DFT results

According to DFT (r2SCAN), the (010) surface of RbAu (Cmcm) has an ionization energy of 2.3 eV.